Calculated properties

DFT-HSE06 run on Cu2Ti3Nb2O12 (space group P21/c, No. 14) finished: strongest infrared line in HSE06 = 506 cm⁻¹, strength of the strongest infrared line in HSE06 = 4683 km/mol per formula unit, strength per volume of all the infrared lines in HSE06 = 126.15 km/mol per Å³, share of the strongest infrared line in the strength of all, in HSE06 = 16 %, highest vibration at Γ, without the longitudinal shift, in HSE06 = 944 cm⁻¹
DFT-HSE06 run on Y2Ni2O7 (space group Fd-3m, No. 227) finished: strongest infrared line in HSE06 = 562 cm⁻¹, strength of the strongest infrared line in HSE06 = 5271 km/mol per formula unit, strength per volume of all the infrared lines in HSE06 = 87.47 km/mol per Å³, share of the strongest infrared line in the strength of all, in HSE06 = 52 %, highest vibration at Γ, without the longitudinal shift, in HSE06 = 661 cm⁻¹
DFT-HSE06 run on LaNpO4 (space group R-3m, No. 166) finished: strongest infrared line in HSE06 = 287 cm⁻¹, strength of the strongest infrared line in HSE06 = 3506 km/mol per formula unit, strength per volume of all the infrared lines in HSE06 = 76.01 km/mol per Å³, share of the strongest infrared line in the strength of all, in HSE06 = 56 %, highest vibration at Γ, without the longitudinal shift, in HSE06 = 629 cm⁻¹
DFT-HSE06 run on In7Sb3Te6 (space group C2) finished: strongest infrared line in HSE06 = 144 cm⁻¹, strength of the strongest infrared line in HSE06 = 295 km/mol per formula unit, strength per volume of all the infrared lines in HSE06 = 3.93 km/mol per Å³, share of the strongest infrared line in the strength of all, in HSE06 = 13 %, highest vibration at Γ, without the longitudinal shift, in HSE06 = 189 cm⁻¹
DFT-HSE06 run on Ba2CeTiO6 (space group Fm-3m, No. 225) finished: strongest infrared line in HSE06 = 153 cm⁻¹, strength of the strongest infrared line in HSE06 = 7055 km/mol per formula unit, strength per volume of all the infrared lines in HSE06 = 112.60 km/mol per Å³, share of the strongest infrared line in the strength of all, in HSE06 = 43 %, highest vibration at Γ, without the longitudinal shift, in HSE06 = 780 cm⁻¹
DFT-HSE06 run on Cu2ZnNiO4 (space group P4122, No. 91) finished: strongest infrared line in HSE06 = 432 cm⁻¹, strength of the strongest infrared line in HSE06 = 3021 km/mol per formula unit, strength per volume of all the infrared lines in HSE06 = 57.30 km/mol per Å³, share of the strongest infrared line in the strength of all, in HSE06 = 68 %, highest vibration at Γ, without the longitudinal shift, in HSE06 = 600 cm⁻¹
DFT-HSE06 run on Ba2CeGeO6 (space group Fm-3m, No. 225) (remark: with a line 84% as strong at 312 cm⁻¹) finished: strongest infrared line in HSE06 = 226 cm⁻¹
DFT-HSE06 run on Li3LuAt6 (space group C2/m, No. 12) finished: strongest infrared line in HSE06 = 132 cm⁻¹, strength of the strongest infrared line in HSE06 = 790 km/mol per formula unit, strength per volume of all the infrared lines in HSE06 = 6.93 km/mol per Å³, share of the strongest infrared line in the strength of all, in HSE06 = 31 %, highest vibration at Γ, without the longitudinal shift, in HSE06 = 239 cm⁻¹
DFT-HSE06 run on La2NpO4S (space group R-3m, No. 166) finished: strongest infrared line in HSE06 = 264 cm⁻¹, strength of the strongest infrared line in HSE06 = 3099 km/mol per formula unit, strength per volume of all the infrared lines in HSE06 = 51.23 km/mol per Å³, share of the strongest infrared line in the strength of all, in HSE06 = 44 %, highest vibration at Γ, without the longitudinal shift, in HSE06 = 554 cm⁻¹
DFT-HSE06 run on Ba3TiRuO6 (space group R-3c, No. 167) (remark: with a line 94% as strong at 375 cm⁻¹) finished: strongest infrared line in HSE06 = 207 cm⁻¹
DFT-HSE06 run on CuCoO2 delafossite finished: strongest infrared line in HSE06 = 616 cm⁻¹, strength of the strongest infrared line in HSE06 = 1238 km/mol per formula unit, strength per volume of all the infrared lines in HSE06 = 39.33 km/mol per Å³, share of the strongest infrared line in the strength of all, in HSE06 = 80 %, highest vibration at Γ, without the longitudinal shift, in HSE06 = 752 cm⁻¹
DFT-HSE06 run on AgAu4I5 (space group C2221, No. 20) (remark: relaxed again to a b axis 9% longer than its try's) finished: strongest infrared line in HSE06 = 204 cm⁻¹, strength of the strongest infrared line in HSE06 = 31 km/mol per formula unit, strength per volume of all the infrared lines in HSE06 = 0.35 km/mol per Å³, share of the strongest infrared line in the strength of all, in HSE06 = 22 %, highest vibration at Γ, without the longitudinal shift, in HSE06 = 205 cm⁻¹